compound & symmetry & case & functional & result \\
\hline
inverse Heusler Fe2CoGe & - & - & N12 & mean density of states in a window of roughly ±0.4 eV centred on EF 0.698 states/eV per atom; spin polarisation in the vicinity of the Fermi level -11.10 %; largest local spin magnetic moment μ_spin 2.569 μ_B \\
MnCo & Pmma, no. 51 & (100) surface plane, 7.8 Å film & r2SCAN & surface energy σ 3.2 J m⁻² \\